| Crystal | Space group | Method | Result |
|---|---|---|---|
| Sc(BH4)3 | Fm-3c | r2SCAN | mean atoms-in-molecules (AIM) charge on Sc 2.00 e; mean atoms-in-molecules (AIM) charge on B 1.81 e; mean atoms-in-molecules (AIM) charge on H -0.62 e |
| Eu3B2S6 | C2/c | r2SCAN | mean Bader atomic volume of europium 19.8 Å³; mean Bader atomic volume of boron 4.5 Å³; mean Bader atomic volume of sulfur 29.2 Å³ |
| C17H12O3S | P21 | r2SCAN+rVV10 | mean atoms-in-molecules (AIM) charge on C 0.12 e; mean atoms-in-molecules (AIM) charge on H 0.11 e; mean atoms-in-molecules (AIM) charge on O -1.19 e; mean atoms-in-molecules (AIM) charge on S 0.16 e |
| Li3ZrV2Se6 | C2/m | HSE06 | computed VBM–CBM gap 1.14 eV |
| La2OS2 | Ibam | r2SCAN | effective mass of electrons 0.48 m0 |
| SrHg2F8 | I422 | HSE06 | computed minimum direct band gap 2.37 eV; computed electronic band gap E_g with SOC included 2.27 eV |
| CsInSnBr6 | P312 | r2SCAN+rVV10 | electron effective mass in the ab plane 1.3 m0; conduction-band effective mass along c 0.93 m0 |
| Heusler Ru2TaAl | - | r2SCAN | interband part of Im ε(ω) at a photon energy of 3 eV 25; interband part of Im ε(ω) at a photon energy of 5 eV 12 |
| K2AuAlCl6 | C2 | r2SCAN+rVV10 | cell volume per atom 30.1 Å³ per atom |
| Ca3Cu2Zn2Si4 | Immm | r2SCAN | nearest-neighbour Si–Si distance 2.36 Å; minimum Zn–Si interatomic distance 2.38 Å; minimum Cu–Si interatomic distance 2.40 Å; minimum Ca–Si interatomic distance 3.12 Å |
| CsPrHgSe3 | Cmcm | r2SCAN+rVV10 shifted to the HSE06 gap | refractive index for 589 nm light polarised parallel to the a-axis 2.71; refractive index n_b at 589 nm 2.54; refractive index for 589 nm light polarised parallel to the c-axis 2.78 |
| Rb3MnH5 | I4/mcm | r2SCAN | rigidity modulus 10.1 GPa; modulus of elasticity in tension 24.5 GPa; ν 0.22; crystallographic density D_x 2.79 g/cm³; bulk modulus under hydrostatic loading 14.4 GPa; universal elastic anisotropy (A_U) 0.16 |
| hollandite-type RbCr4O8 | - | r2SCAN+U | σ_abs/V for a small spherical nanoparticle in water at λ = 400–700 nm 4.9 μm²/μm³; σ_abs/V for a small spherical nanoparticle in water at λ = 700–1350 nm 14 μm²/μm³ |
| FrLaZnTe3 | Cmcm | r2SCAN+rVV10 | mean Bader atomic volume of francium 44.8 Å³; mean Bader atomic volume of lanthanum 23.1 Å³; mean Bader atomic volume of zinc 17.3 Å³; mean Bader atomic volume of tellurium 49.7 Å³ |
| C8H7KO2Se | P21/c | r2SCAN+rVV10 | ∂E_g/∂p -44.5 meV/GPa; computed ∂E_g/∂(ln V) 0.61 eV; computed dE_g^dir/d ln V 0.54 eV; bulk modulus under hydrostatic loading 13.8 GPa |
| TbErAg2S4 | Cmm2 | r2SCAN shifted to the HSE06 gap | long-wavelength refractive index 2.58; optical dielectric constant 6.67; optical constant n at 589 nm 2.78; birefringence Δn at long wavelengths 0.083; Δn at 589 nm 0.082; optical absorption edge at 1 μm⁻¹ (direct transitions only) 2.77 eV |